Calculated properties

crystal; case; theory; remark; result
non-crystalline SiCN hydrogenated to 39 at.% H (cell formula Si₃₆N₂₂C₂₈H₅₄); reaction Si-C + CH3OH → Si-OCH3 + H-C of one molecule with one Si-C bond, at one 1.89 Å bond picked as typical, with the attacked Si bonded to 3 N and 1 C, and the leaving C to 2 H and 2 Si at angles of 107°, 110° and 115° to the bond; r2SCAN+rVV10; "this method missed its lab check on reaction energies; the glass is a bond-switching model"; "ΔG of reaction at 25 °C, 1 bar per gas 0.95 eV; ΔG of reaction at 400 °C, 1 bar per gas 1.68 eV; ΔG of reaction at 900 °C, 1 bar per gas 2.61 eV"
hydrogenated amorphous silicon nitride (SiN:H) with 20% H (modelled as Si44N62H26); reaction Si-H + HBr → Si-Br + H2 of one molecule with one Si-H bond, at one 1.48 Å bond picked for a low transition state, with the attacked Si bonded to H at 1.48, N at 1.72, N at 1.73 and N at 1.75 Å, and the leaving H to 1 Si; r2SCAN+rVV10; "this method missed its lab check on reaction energies; the glass is a bond-switching model"; "reaction free energy (25 °C, 1 bar of each gas, by-product in the gas phase) -0.78 eV; reaction free energy (400 °C, 1 bar of each gas, by-product in the gas phase) -0.68 eV; reaction free energy (900 °C, 1 bar of each gas, by-product in the gas phase) -0.57 eV"
non-crystalline SiOCN with 11 atom % H (represented by Si₄₀O₄₀N₁₈C₁₀H₁₄); reaction Si-C + H2O → Si-OH + H-C of one molecule with one Si-C bond, at one 1.98 Å bond picked for a low transition state, with the attacked Si bonded to 3 O and 1 C, and the leaving C to 2 H and 2 Si at angles of 101°, 102° and 140° to the bond; r2SCAN+rVV10; "this method missed its lab check on reaction energies; the glass is a bond-switching model"; "ΔG of reaction at 25 °C, 1 bar per gas -2.62 eV; ΔG of reaction at 400 °C, 1 bar per gas -2.07 eV; ΔG of reaction at 900 °C, 1 bar per gas -1.39 eV"
amorphous SiBCN with 8% H (modelled as Si28B24N54C8H10); reaction Si-N + HF → Si-F + H-N of one molecule with one Si-N bond, at one 1.83 Å bond picked for a low product, with the attacked Si bonded to 3 N and 1 C, and the leaving N to 1 B and 2 Si at angles of 97° and 127° to the bond; r2SCAN+rVV10; "this method missed its lab check on reaction energies; the glass is a bond-switching model; this glass's gap and easiest reactions may be those of defects"; "ΔG of reaction at 25 °C, 1 bar per gas -2.48 eV; ΔG of reaction at 400 °C, 1 bar per gas -1.88 eV; ΔG of reaction at 900 °C, 1 bar per gas -1.11 eV"